Computed values

1. ilmenite-type cadmium metastannate (0001), 15.0 Å thick film: DFT (PBEsol) ionization potential (IP) 6.41 eV
2. Mo2S3Se (space group Pm), sheet, 2 layers: DFT (r2SCAN) (remark: doubtful) ionization potential (IP) 5.14 eV